{"compound": "Ba6Ni5O15", "space_group": "R32", "method": "TASK", "largest on-site spin moment [Bohr magnetons]": 1.646}
{"compound": "WCr2PtN", "space_group": "P4/mmm", "system": "neutral missing chromium atom (VCr), supercell size: 40 atoms", "method": "hybrid DFT (HSE06)", "largest on-site spin moment [Bohr magnetons]": 2.774}